formula, space group, theory, result
TbFe4Al8, I4/mmm, DFT-r2SCAN, distance between nearest iron atoms 2.50 Å; shortest Fe–Al distance 2.52 Å; shortest Tb–Al distance 2.98 Å
Y2PdGe6, Amm2, DFT-r2SCAN, shortest Pd–Ge distance 2.41 Å; distance between nearest germanium atoms 2.47 Å; shortest Y–Ge distance 3.00 Å